Computed values

Compound & Space group & Case & Method & Result \\
\hline
TiTaPtAl$_{5}$ & Pmm2, No. 25 & - & PET-OMat-S (machine-learned potential) & G$_{VRH}$ 75.49 GPa; Young's modulus (Voigt–Reuss–Hill average) 189.4 GPa; Poisson's ratio (Hill) 0.255; polycrystalline longitudinal sound velocity 5.594 km/s; speed of sound (shear waves, polycrystal) 3.209 km/s; Debye temperature Θ$_{D}$ from the average sound velocity 422.7 K \\
Sr2AuO2Br & R-3m & - & PBEsol & C33 83.32 GPa; C44 14.09 GPa; Poisson's ratio (Hill) 0.348; polycrystalline longitudinal sound velocity 3.592 km/s; speed of sound (shear waves, polycrystal) 1.734 km/s; Debye temperature Θ$_{D}$ from the average sound velocity 204.9 K \\
InAl3P3As & Pmm2 & +0.75% biaxial strain in the (001) plane & r2SCAN & volume per atom 22.5 A^3/atom \\
Ca$_{2}$TeO & P4/mmm, No. 123 & - & HSE06 & volume per atom 24.7 A^3/atom \\